Calculated properties

Pd2In3Bi (space group Fmm2, #42) by r2SCAN meta-GGA → Debye temperature from elastic wave velocities 216.8 K